DFT results

O interstitial defect near the interface between SiO2 and the underlying Si3N4, host a-Si3N4, depth from interface 1: 2.4 Å, bonded neighbors: 2 Si at q = 0, 2 Si at q = -2 by HSE06 hybrid DFT (remark: one site in one model; a metastable level; this method missed its lab check; includes rebonding) -> vertical charge transition level above the VBM of amorphous Si3N4 (charge -1 → -2) 3.73 eV, energy gained by relaxing the defect in charge state -2 from the geometry of charge state -1 2.25 eV, ΔQ (-1/-2) 6.0 amu^½ Å